Pt(001)/corundum-type Ga2O3(01−12) by r²SCAN+rVV10 with HSE06 band edges -> E_c − E_F at the interface 1.82 eV [measured: Pt on Ga2O3 (β): Schottky barrier for electrons 1.58 eV (single crystal, (010) face, 300 K, internal photoemission)]
Bi(0001) [R-3m] deposited on Na2O(111) [Fm-3m] by r²SCAN+rVV10 (remark: this method failed a lab check: work of separation) -> interfacial work of separation 0.29 J m-2
crystalline NbTiC2 deposited on amorphous Al2O3, with 7 O/nm² at the interface by r²SCAN with HSE06 band edges (remark: a learned potential made the glass; doubtful) -> E_F − E_v at the interface 4.125 eV
BN(100) [F-43m]/Ge(100) [Fd-3m] junction by r²SCAN+rVV10 with HSE06 band edges -> VBM of BN relative to Ge -3.69 eV, CBM of BN relative to Ge 1.43 eV